compound & space group & system & method & substitution energy [eV] \\
\hline
SnCdPSb & I2$_1$2$_1$2$_1$ & Sn-site In (In$_{\mathrm{Sn}}$), 1 of 8 replaced & DFT (PBEsol) & 0.04 \\